NaBeAsO4 (I-4, No. 82)
functional: r²SCAN+rVV10
mass per unit volume: 3.42 g/cm^3
energy relative to the most stable decomposition products: -47 meV/atom
atomisation energy per atom: 4.90 eV/atom

Tm2NiSn6 (Cmmm, No. 65)
functional: r²SCAN+rVV10
G: 46.2 GPa
modulus of elasticity in tension: 115 GPa